r²SCAN predicts that tetragonal AlFe₂GaPt₂Ti₂ (space group P-4m2) has a volume of 13.9 Å³ per atom. HSE gives monoclinic Rb₅Te₅U (space group C2/m) a theoretical band gap of 1.08 eV. r²SCAN gives orthorhombic F₅N₂Sr₄ (space group Immm) a spin polarisation of current of -100 %. r²SCAN+U predicts that monoclinic Br₂Cl₄Rb₂U (space group C2/m) has a magnetic moment of 0.22 μB per atom. r²SCAN gives rhombohedral AlF₆Ru (space group R-3) a mean Bader charge (Al) of 2.65 e, a mean Bader charge (Ru) of 1.90 e and a mean Bader charge (F) of -0.76 e. r²SCAN+rVV10 gives rhombohedral K₄Se₈Tb₃Tm (space group R-3m) an electron mass (in the ab plane) of 0.51 m_e and an electron mass (along c) of 0.76 m_e. r²SCAN+U predicts that monoclinic rubidium iron diphosphate (space group P2₁/c) has an electron density of states mass of 27 m_e, an effective density of conduction states at 300 K of 3.6e+21 per cm³, a distance to the next conduction band of its spin of 0.00 eV, a hole mass of 6.9 m_e, a hole density of states mass of 5.3 m_e and an effective density of valence states at 300 K of 3.1e+20 per cm³. r²SCAN+U predicts that triclinic Fe₄MgO₁₆P₄ (space group P-1) has an energy above hull of 45 meV/atom and a density of 3.67 g/cm³.